Calculated properties

PBEsol on r2SCAN geometries run on scandium trialuminide in Pm-3m, gold diffusion via vacancies, on Al's site, paired with a vacancy of Al, rich limits set by the pure elements or spontaneous vacancies, ignoring other compounds (remark: the same calculation in r2SCAN missed its lab check; diffusion in real samples may be far faster) finished: Q with thermal equilibrium vacancies (Al-rich limit) = 2.82 eV, Q with thermal equilibrium vacancies (Sc-rich limit) = 2.19 eV
RPBE on r2SCAN geometries run on Ta2N in P-31m, Ta migration by the vacancy mechanism, self-diffusion, rich limits set by the pure elements or spontaneous vacancies, ignoring other compounds (remark: the same calculation in r2SCAN missed its lab check; diffusion in real samples may be far faster) finished: Q with thermal equilibrium vacancies (Ta-rich limit) = 5.72 eV, Q with thermal equilibrium vacancies (N-rich limit) = 4.54 eV
RPBE on r2SCAN geometries run on titanium in P63/mmc, copper diffusion via vacancies, on Ti's site, paired with a vacancy of Ti (remark: the same calculation in r2SCAN missed its lab check on differences between solutes) finished: activation energy for diffusion including vacancy formation, thermal equilibrium vacancies = 2.78 eV, extrinsic diffusion activation energy (fixed vacancy concentration) = 0.70 eV
optB86b-vdW on r2SCAN geometries run on tungsten hemicarbide in P-31m, nickel diffusion via vacancies, on W's site, paired with a vacancy of W, rich limits set by the pure elements or spontaneous vacancies, ignoring other compounds (remark: the same calculation in r2SCAN missed its lab check; diffusion in real samples may be far faster) finished: Q with thermal equilibrium vacancies (W-rich limit) = 4.18 eV, Q with thermal equilibrium vacancies (C-rich limit) = 4.10 eV
r²SCAN run on iridium(IV) oxide in P42/mnm, ruthenium diffusion via vacancies, on Ir's site, paired with a vacancy of Ir, rich limits set by the pure elements or spontaneous vacancies, ignoring other compounds (remark: this method missed its lab check; a lower path may be missing; diffusion in real samples may be far faster) finished: Q with thermal equilibrium vacancies (Ir-rich limit) = 8.60 eV, Q with thermal equilibrium vacancies (O-rich limit) = 5.74 eV
RPBE on r2SCAN geometries run on elemental rhodium in Fm-3m, molybdenum diffusion via vacancies, on Rh's site, paired with a vacancy of Rh (remark: the same calculation in r2SCAN missed its lab check on differences between solutes; a lower, disordered structure isn't counted) finished: activation energy for diffusion including vacancy formation, thermal equilibrium vacancies = 3.67 eV, extrinsic diffusion activation energy (fixed vacancy concentration) = 1.92 eV
optB86b-vdW on r2SCAN geometries run on titanium(IV) carbide in Fm-3m, silicon diffusion via vacancies, on Ti's site, paired with a vacancy of Ti, rich limits set by the pure elements or spontaneous vacancies, ignoring other compounds (remark: the same calculation in r2SCAN missed its lab check; an upper bound; a lower path may be missing; diffusion in real samples may be far faster) finished: Q with thermal equilibrium vacancies (Ti-rich limit) = 9.03 eV, Q with thermal equilibrium vacancies (C-rich limit) = 8.17 eV
r²SCAN run on WSi2 in I4/mmm, Si migration by the vacancy mechanism, self-diffusion, rich limits set by the pure elements or spontaneous vacancies, ignoring other compounds (remark: this method missed its lab check; may not be converged with the cell's size; diffusion in real samples may be far faster) finished: Q with thermal equilibrium vacancies (W-rich limit) = 2.23 eV, Q with thermal equilibrium vacancies (Si-rich limit) = 2.70 eV
PBEsol on r2SCAN geometries run on MoSi2 in I4/mmm, Au migration by the vacancy mechanism, on Si's site, paired with a vacancy of Si, rich limits set by the pure elements or spontaneous vacancies, ignoring other compounds (remark: the same calculation in r2SCAN missed its lab check; may not be converged with the cell's size; diffusion in real samples may be far faster) finished: Q with thermal equilibrium vacancies (Mo-rich limit) = 2.57 eV, Q with thermal equilibrium vacancies (Si-rich limit) = 3.47 eV
optB86b-vdW on r2SCAN geometries run on Ti5Si3 in P63/mcm, Li migration by the vacancy mechanism, on Ti's site, paired with a vacancy of Ti, rich limits set by the pure elements or spontaneous vacancies, ignoring other compounds (remark: the same calculation in r2SCAN missed its lab check; diffusion in real samples may be far faster) finished: Q with thermal equilibrium vacancies (Ti-rich limit) = 5.17 eV, Q with thermal equilibrium vacancies (Si-rich limit) = 3.93 eV
optB86b-vdW on r2SCAN geometries run on ditantalum carbide in P-3m1, ruthenium diffusion via vacancies, on Ta's site, paired with a vacancy of Ta, rich limits set by the pure elements or spontaneous vacancies, ignoring other compounds (remark: the same calculation in r2SCAN missed its lab check; a structure wasn't relaxed in its final electronic state; diffusion in real samples may be far faster) finished: Q with thermal equilibrium vacancies (Ta-rich limit) = 7.90 eV, Q with thermal equilibrium vacancies (C-rich limit) = 6.90 eV
optB86b-vdW on r2SCAN geometries run on Nb2N in P-31m, Nb migration by the vacancy mechanism, self-diffusion, rich limits set by the pure elements or spontaneous vacancies, ignoring other compounds (remark: the same calculation in r2SCAN missed its lab check; diffusion in real samples may be far faster) finished: Q with thermal equilibrium vacancies (Nb-rich limit) = 6.19 eV, Q with thermal equilibrium vacancies (N-rich limit) = 4.62 eV
r²SCAN run on Ti3SiC2 in P63/mmc, Co migration by the vacancy mechanism, on Si's site, paired with a vacancy of Si (remark: this method missed its lab check; a lower path may be missing; diffusion in real samples may be far faster) finished: Q with thermal equilibrium vacancies (relative to bulk Si) = 2.72 eV
PBEsol on r2SCAN geometries run on Ti2N in P42/mnm, Ge migration by the vacancy mechanism, on Ti's site, paired with a vacancy of Ti, rich limits set by the pure elements or spontaneous vacancies, ignoring other compounds (remark: the same calculation in r2SCAN missed its lab check; diffusion in real samples may be far faster) finished: Q with thermal equilibrium vacancies (Ti-rich limit) = 5.60 eV, Q with thermal equilibrium vacancies (N-rich limit) = 3.40 eV
PBEsol on r2SCAN geometries run on tantalum disilicide in P6222, platinum diffusion via vacancies, on Ta's site, paired with a vacancy of Ta, rich limits set by the pure elements or spontaneous vacancies, ignoring other compounds (remark: the same calculation in r2SCAN missed its lab check; an upper bound; diffusion in real samples may be far faster) finished: Q with thermal equilibrium vacancies (Ta-rich limit) = 8.64 eV, Q with thermal equilibrium vacancies (Si-rich limit) = 6.90 eV
RPBE on r2SCAN geometries run on iridium in Fm-3m, sodium diffusion via vacancies, on Ir's site, paired with a vacancy of Ir (remark: the same calculation in r2SCAN missed its lab check on differences between solutes) finished: activation energy for diffusion including vacancy formation, thermal equilibrium vacancies = 3.72 eV, extrinsic diffusion activation energy (fixed vacancy concentration) = 2.24 eV
RPBE on r2SCAN geometries run on titanium disilicide in Fddd, gold diffusion via vacancies, on Si's site, paired with a vacancy of Si, axes a < b < c, rich limits set by the pure elements or spontaneous vacancies, ignoring other compounds (remark: the same calculation in r2SCAN missed its lab check; diffusion in real samples may be far faster) finished: Q with thermal equilibrium vacancies (Ti-rich limit) = 1.97 eV, Q with thermal equilibrium vacancies (Si-rich limit) = 2.74 eV
PBEsol on r2SCAN geometries run on TiN in Fm-3m, Fe migration by the vacancy mechanism, on Ti's site, paired with a vacancy of Ti, rich limits set by the pure elements or spontaneous vacancies, ignoring other compounds (remark: the same calculation in r2SCAN missed its lab check; diffusion in real samples may be far faster) finished: Q with thermal equilibrium vacancies (Ti-rich limit) = 5.65 eV, Q with thermal equilibrium vacancies (N-rich limit) = 3.11 eV
r²SCAN run on NiAl in Pm-3m, W migration by the vacancy mechanism, on Al's site, paired with a vacancy of Al, rich limits set by the pure elements or spontaneous vacancies, ignoring other compounds (remark: this method missed its lab check; diffusion in real samples may be far faster) finished: Q with thermal equilibrium vacancies (Ni-rich limit) = 3.28 eV, Q with thermal equilibrium vacancies (Al-rich limit) = 4.34 eV
PBEsol on r2SCAN geometries run on tantalum(III) nitride in P-6m2, aluminum diffusion via vacancies, on Ta's site, paired with a vacancy of Ta, rich limits set by the pure elements or spontaneous vacancies, ignoring other compounds (remark: the same calculation in r2SCAN missed its lab check; a structure wasn't relaxed in its final electronic state; diffusion in real samples may be far faster) finished: Q with thermal equilibrium vacancies (Ta-rich limit) = 6.60 eV, Q with thermal equilibrium vacancies (N-rich limit) = 3.93 eV
optB86b-vdW on r2SCAN geometries run on wolfram in Pm-3n, copper diffusion via vacancies, on W's site, paired with a vacancy of W (remark: the same calculation in r2SCAN missed its lab check on differences between solutes) finished: activation energy for diffusion including vacancy formation, thermal equilibrium vacancies = 6.32 eV, extrinsic diffusion activation energy (fixed vacancy concentration) = 2.72 eV
PBEsol on r2SCAN geometries run on HfN in Fm-3m, Ni migration by the vacancy mechanism, on N's site, paired with a vacancy of N, rich limits set by the pure elements or spontaneous vacancies, ignoring other compounds (remark: the same calculation in r2SCAN missed its lab check; diffusion in real samples may be far faster) finished: Q with thermal equilibrium vacancies (Hf-rich limit) = 2.96 eV, Q with thermal equilibrium vacancies (N-rich limit) = 4.85 eV
PBEsol on r2SCAN geometries run on ZrB2 in P6/mmm, Al migration by the vacancy mechanism, on Zr's site, paired with a vacancy of Zr, rich limits set by the pure elements or spontaneous vacancies, ignoring other compounds (remark: the same calculation in r2SCAN missed its lab check; may not be converged with the cell's size; diffusion in real samples may be far faster) finished: Q with thermal equilibrium vacancies (Zr-rich limit) = 10.80 eV, Q with thermal equilibrium vacancies (B-rich limit) = 7.56 eV
RPBE on r2SCAN geometries run on copper dialuminide in I4/mcm, germanium diffusion via vacancies, on Al's site, paired with a vacancy of Al, rich limits set by the pure elements or spontaneous vacancies, ignoring other compounds (remark: the same calculation in r2SCAN missed its lab check; diffusion in real samples may be far faster) finished: Q with thermal equilibrium vacancies (Cu-rich limit) = 1.57 eV, Q with thermal equilibrium vacancies (Al-rich limit) = 1.80 eV